When CuAgAl2C2O2Cl8 in P1 (+0.75% strain applied along the [010] axis) is calculated with HSE06+BSE, the binding energy of the lowest zero-momentum exciton is 3.074 eV and the photon energy of the first optically allowed exciton resonance is 3.619 eV.

When V3Ru2Ir in C2/m is calculated with PBEsol, the calculated band gap is 0.0 eV.